| formula | space group | case | theory | ΔE_f [eV per atom] | experiment |
|---|---|---|---|---|---|
| CaHf3O6F2 | P2/c | - | r2SCAN+rVV10 | -3.86 | - |
| SrScCl5 | P212121 | - | r2SCAN | -2.58 | - |
| NaInS2 | I-42d | - | r2SCAN | -1.07 | - |
| LiCuCo4O8 | F-43m | - | r2SCAN | -1.36 | - |
| Mg5NiMnO8 | Immm | - | r2SCAN+rVV10 | -2.63 | - |
| LaPdZn | P-62m | - | r2SCAN | -0.71 | - |
| MnCrTe2Cl | Pnma | - | r2SCAN+rVV10 | -0.78 | - |
| Zr2Te3I | P63mc | - | r2SCAN+rVV10 | -1.04 | - |
| LiUSbO6 | R3 | - | r2SCAN | -2.42 | - |
| Pd2CuZn | I4/mmm | - | r2SCAN+rVV10 | -0.42 | - |
| Cs2H17 | P3 | without spin polarization | r2SCAN | -0.03 | - |
| BiSnBr2 | P-3m1 | - | r2SCAN+rVV10 | -0.56 | - |
| RbNa2CrO4 | I-42m | - | r2SCAN+U | -1.98 | - |
| CsMn4AsSe3 | Amm2 | - | HSE06 | -0.99 | - |
| (CH4O)2(Br2) | P21/c | - | r2SCAN+D4 | -0.42 | - |
| LiSmO2 | Pnma | - | PBEsol | -2.88 | - |
| Sr2YTaO6 | I4/m | - | r2SCAN | -3.45 | - |
| scheelite thorium germanate | - | - | r2SCAN+rVV10 | -3.08 | - |
| RaPbBr4 | R-3m | - | vdW-DF-cx | -1.53 | - |
| mercury(II) bromide iodide | Pnma | - | rev-vdW-DF2 | -0.33 | - |
| α-palladium chloride | - | - | r2SCAN+rVV10 | -0.68 | formation enthalpy -189.9 kJ/mol (298 K) |
| OsOBr | P2/c | no spin | r2SCAN+rVV10 | -0.22 | - |
| RuOCl2 | Cmmm | - | PBE | -0.79 | - |
| titanium borate | C2/c | - | r2SCAN+U+rVV10 | -2.96 | - |